DFT results

Compound & Symmetry & Case & Theory & Remark & Result & experiment \\
\hline
BaFe$_2$Si & No. 194 & - & r²SCAN & - & DOS near E$_F$ (about ±0.2 eV) 0.606 states/eV per atom; spin polarisation near the Fermi level -16.30 %; largest atomic spin magnetic moment 2.447 μB & - \\
HfZr$_2$Pt$_4$Ge$_2$Si$_2$ & No. 71 & - & LDA & - & DOS near E$_F$ (about ±0.4 eV) 0.332 states/eV per atom & - \\
In$_3$Ga$_3$Se$_4$Te$_2$ & No. 8 & - & PET-MAD-S 1.6+D3(BJ) (machine-learned potential) & - & wavenumber of the lowest-lying optical phonon at the Brillouin zone centre (negative if imaginary) 40.61 cm^-1 & - \\
Co2NiAl & Fm-3m & -0.8% uniaxial strain along [111] & BEEF-vdW & - & net spin moment 0.66 μB/atom & - \\
CoSb$_3$Se$_3$S$_5$ & No. 8 & - & LDA & doubtful: it includes the strain energy of another functional's geometry & formation energy per atom -0.30 eV/atom & - \\
Ir3CuAl6 & P3m1 & on the lattice of Ni3CuAl6 & LDA & - & DOS near E$_F$ (about ±0.2 eV) 0.374 states/eV per atom & - \\
Ca$_2$Pt$_2$Al & No. 71 & - & GGA-PBEsol & - & atomic volume 20.9 Å^3/atom & - \\
Zn$_4$AlGaO$_7$ & No. 194 & - & HSE & - & calculated lowest direct bandgap 3.036 eV & - \\
In2AlP2As & P3m1 & - & LAK & - & calculated lowest direct bandgap 1.517 eV & - \\
FeSi$_2$C$_6$P$_6$ & No. 162 & - & r²SCAN+rVV10 & - & formation energy per atom 1.18 eV/atom & - \\
ordered HgS$_{0.4}$Se$_{0.4}$Te$_{0.2}$ & No. 12 & - & SOGGA & doubtful: it includes the strain energy of another functional's geometry & formation energy per atom -0.06 eV/atom & - \\
Rb$_2$CaSe$_2$O$_8$ & No. 166 & - & vdW-DF-C09 & doubtful & hole effective mass m$_h$* harmonically averaged over directions 8.486 mₑ & - \\
AgInSe$_2$ & No. 84 & - & LAK & - & formation energy per atom -0.50 eV/atom & AgInSe2 (I-42d): formation enthalpy = -241.8 kJ/mol \\
MgZnPbSnTe$_4$ & No. 10 & - & MACE-MPA-0 (machine-learned potential) & - & atomic volume 29.6 Å^3/atom & - \\
MnHg$_3$Se$_4$ & No. 215 & - & AM05+SOC & - & DOS near E$_F$ (about ±0.2 eV) 0.051 states/eV per atom; largest atomic spin magnetic moment 4.129 μB; highest atom-resolved orbital moment m$_L$ in absolute value 0.014 μB & - \\
Hg2Sn2P3Sb & C2 & - & GGA-PBEsol & - & atomic volume 27.1 Å^3/atom & - \\